NiGdO2 (space group #12) was studied in r2SCAN+U (remark: not an altermagnet), where its spin polarisation of a current along its best direction equals 0.00 %, its largest altermagnetic splitting equals 0.00 eV and its mean altermagnetic splitting equals 0.000 eV.
Within r2SCAN, diiron triselenide (Fe2Se3) (space group #164) is found to have a spin polarisation of a current along its best direction of 0.00 %, a largest altermagnetic splitting of 0.00 eV and a mean altermagnetic splitting of 0.000 eV.
CuBa2O3 (space group #71) was studied in r2SCAN+U (remark: not an altermagnet), where its spin polarisation of a current along its best direction equals 0.00 %, its largest altermagnetic splitting equals 0.00 eV and its mean altermagnetic splitting equals 0.000 eV.
VSc3O6 (space group #148) was studied in r2SCAN+U (remark: not an altermagnet), where its spin polarisation of a current along its best direction equals 0.00 %, its largest altermagnetic splitting equals 0.00 eV and its mean altermagnetic splitting equals 0.000 eV.
Cu4SiO6 (space group #21) was studied in r2SCAN+U (remark: not an altermagnet), where its spin polarisation of a current along its best direction equals 0.00 %, its largest altermagnetic splitting equals 0.00 eV and its mean altermagnetic splitting equals 0.000 eV.
Within r2SCAN, Mn4Ni3Cu8Au (space group P4mm) (remark: not an altermagnet) is found to have a spin polarisation of a current along its best direction of 0.00 %, a largest altermagnetic splitting of 0.00 eV and a mean altermagnetic splitting of 0.000 eV.
Within r2SCAN, Fe2TbSiC (space group #15) is found to have a spin polarisation of a current along its best direction of 34 %, a largest altermagnetic splitting of 0.43 eV, a mean altermagnetic splitting of 0.071 eV and a lead of the best altermagnetic order over the best other of 73.7 meV per magnetic atom.
Cu25Ni5Mn6 (space group #123) was studied in r2SCAN, where its spin polarisation of a current along its best direction equals 37 %, its largest altermagnetic splitting equals 0.61 eV, its mean altermagnetic splitting equals 0.050 eV and its lead of the best altermagnetic order over the best other equals 33.2 meV per magnetic atom.